DFT results

According to DFT-HSE06, N on S's site in zinc-blende ZnS (F-43m) (remark: not converged with the cell's size; a lower state may be missing; not checked against measurements) has a PL band width W(300 K) for electron capture by the 0 state of 0.40 eV.